Computed values

Compound	Space group	Theory	Lowest direct excitonic transition energy from G₀W₀ and the Bethe–Salpeter equation [eV]	Calculated exciton binding energy E_b accounted for in the optical band gap [eV]
monoclinic KNaNb2O6 (NKN)	Pm	G0W0 with the Bethe-Salpeter equation (from r2SCAN)	3.68	0.36
rhombohedral RbTlO2	R-3m	G0W0 with the Bethe-Salpeter equation (from r2SCAN)	2.03	0.23
monoclinic Cs4HfO4	P21/c	G0W0 with the Bethe-Salpeter equation (from r2SCAN)	4.42	0.62
Ba2CaO3	P-3m1	G0W0 with the Bethe-Salpeter equation (from r2SCAN)	3.92	0.49
β-Si3N4	P63/m	G0W0 with the Bethe-Salpeter equation (from r2SCAN)	6.52	0.46
hexagonal SrTa4O11	P6322	G0W0 with the Bethe-Salpeter equation (from r2SCAN)	4.98	0.61